Simulation summary

When TiMnAu4Zn2 (P4/mmm, #123) is calculated with PET-OMat-S (machine-learned potential), the lowest zone-centre optic mode frequency (negative when imaginary) is -25.68 1/cm.
When CaFeIrGe2 (I-4m2, #119) ((100) biaxial strain, ε∥ = +1.5%, ε⊥ = 0) is calculated with HISS, the electronic DOS in a window of about ±0.2 eV centered on the Fermi energy is 0.276 states/eV per atom, the spin polarization near EF is 26.79 % and the largest local spin magnetic moment μ_spin is 3.291 μB.
We ran PBEsol+SOC on FeCo3 (P-6m2, #187) and found that its net magnetic moment μ is 1.7 μB per atom.
When unstrained Nb2O5 (phase not stated) is measured, the band gap is 3.49 eV (approximate). We ran HSE06 on M-Nb2O5 (I4/mmm, #139) (+2% strain along the [110] axis, no transverse cell relaxation) and found that its calculated VBM–CBM gap is 3.2 eV.
When TiNbRu2Co2 (Imm2, #44) ((010) biaxial strain, ε∥ = +2.25%, ε⊥ = 0) is calculated with HSE06, the calculated VBM–CBM gap is 0.0 eV.
When Cu3As (Pm-3m, #221) is calculated with PBEsol (remark: doubtful: the cell is unstable against strain in DFT), the second-order elastic constant C11 is 164.2 GPa, the second-order elastic constant C12 is 8.21 GPa and the second-order elastic constant C44 is -5.99 GPa.
We ran PET-OMat-S (machine-learned potential) on La3BiSe2 (P-3m1, #164) and found that its G_VRH is 28.67 GPa, its Young's modulus (Voigt–Reuss–Hill average) is 74.11 GPa, its second-order elastic constant C11 is 98.36 GPa, its second-order elastic constant C12 is 34.14 GPa, its second-order elastic constant C13 is 47.66 GPa and its second-order elastic constant C33 is 79.86 GPa.
When Rh8Ag (I4/mmm, #139) is calculated with r2SCAN, the D_calc is 11.94 g/cc, the ⟨dNN⟩ is 2.618 angstrom, the a is 9.825 angstrom, the c lattice constant is 2.683 angstrom and the ⟨d⟩ from the Rh site to its 10 NNs is 2.672 angstrom.
When CdRuNi2C (P4/mmm, #123) (+4.5% strain along the [100] axis, no transverse cell relaxation) is calculated with r2SCAN+rVV10, the electronic DOS in a window of about ±0.2 eV centered on the Fermi energy is 0.430 states/eV per atom, the E(ε) − E(0) is 22.79 meV atom⁻¹ and the longitudinal stress in uniaxial tension (+) or compression (−) is 12.70 GPa.
We ran r2SCAN-L on Cd2As2O7 (P-1, #2) and found that its calculated VBM–CBM gap is 2.0 eV.
We ran r2SCAN on Sb2PBi (I-42d, #122) and found that its formation energy from the elements is 0.3 eV per atom.
We ran HSE06+D3 on alpha-CF4 (at a pressure of 1.5 GPa) and found that its distance from C to its farthest first-shell neighbor is 1.325 angstrom and its volumetric change is -11.53 %.
We ran r2SCAN+D4 on β-As2Te3 (R-3m, #166) ((0001) biaxial strain, ε = +0.75%) and found that its E(ε) − E(0) is 0.896 meV atom⁻¹ and its mean biaxial stress (tension positive) is 0.679 GPa.
We ran HSE12 on Ca2OsBiO6 (R-3, #148) ((0001) biaxial strain, ε = -3%) (remark: doubtful: the result may have an error that comes from the set-up or the analysis) and found that its energy at which optical absorption first reaches 10 per micrometre is 3.124 eV, its R(589 nm) is 17.50 %, its index of refraction at 589 nm is 2.439, its optical extinction coefficient at a wavelength of 589 nm is 0.000, its index of refraction at 193 nm is 1.984 and its optical extinction coefficient at a wavelength of 193 nm is 0.988.
When Mn3AlB4 (Pmmm, #47) ((001) biaxial strain, ε = +2%) is calculated with LDA, the electronic DOS in a window of about ±0.2 eV centered on the Fermi energy is 0.540 states/eV per atom, the spin polarization near EF is 25.93 %, the largest local spin magnetic moment μ_spin is 1.391 μB, the magneto-crystalline anisotropy energy per atom (positive values indicate an easy axis) is 0.013 meV atom⁻¹, the uniaxial magnetocrystalline anisotropy constant Ku (positive for easy axis) is 0.255 MJ/m³ and the orbital magnetic moment of the most magnetic element is -0.002 μB.
When unstrained Ni3Co (Fm-3m) is measured, the saturation moment per atom is 0.9 μB (extrapolated to 0 K and infinite field, magnetic induction). When Ni3Co (P6_3/mmc, #194) ((0001) biaxial strain, ε∥ = +2.4%, ε⊥ = 0) is calculated with r2SCAN, the net magnetic moment μ is 1.1 μB per atom.
We ran LDA on GaAlBAs3 (Cm, #8) (remark: doubtful: it includes the strain energy of another functional's geometry) and found that its formation energy from the elements is -0.2 eV per atom.
When C4H9NO4Se (Pc) (at 1.5 GPa) is calculated with r2SCAN+D3(BJ)-ATM (remark: doubtful), the effective mass of electrons is 2.12 m0.
When RbPb2F5 (I4/mmm, #139) is calculated with rev-vdW-DF2 (remark: doubtful), the c lattice constant is 13.58 angstrom.
In the lab, LaP (NaCl type, Fm-3m) shows a formation enthalpy of -72.2 kcal/mol. When CsCl-type LaP is calculated with r2SCAN, the formation energy from the elements is -1.4 eV per atom.
When MnTiMoCo (P4mm, #99) is calculated with PET-OMat-S (machine-learned potential) (remark: without LO-TO splitting), the ω_max(Γ) is 285 1/cm.
When Ta3Nb4Co6 (R-3m) (-0.75% biaxial strain in the (0001) plane) is calculated with PBEsol, the electronic DOS in a window of about ±0.4 eV centered on the Fermi energy is 1.040 states/eV per atom, the E(ε) − E(0) is 2.382 meV atom⁻¹ and the mean biaxial stress (tension positive) is -3.258 GPa.
We ran PBEsol on Na2CdBr4 (Cmmm, #65) (under uniaxial strain of -0.75% in the [001] direction) and found that its volume per atom is 29 Å³/atom.
When Mo2AsN (Pmm2) is calculated with MACE-MPA-0 (machine-learned potential), the bulk modulus K is 224 GPa.